Calculated properties

## orthorhombic NbO4W in Cmmm, at a pressure of 4 GPa
DFT (PBE) results
volume: 11.5 Å^3/atom